Calculated properties

The point defect Rh_Al in CuAu-I Ga0.5Al0.5As (alloy with an ordered atomic arrangement) was studied in HSE06 hybrid DFT, where its nearest-neighbour Rh–As distance, charge state +2 equals 2.36 angstrom, its off-center displacement of Rh (charge state +2) equals 0.07 angstrom, its nearest-neighbour Rh–As distance, charge state +1 equals 2.38 angstrom, its off-center displacement of Rh (charge state +1) equals 0.05 angstrom, its nearest-neighbour Rh–As distance, charge state 0 equals 2.39 angstrom and its off-center displacement of Rh (charge state 0) equals 0.01 angstrom.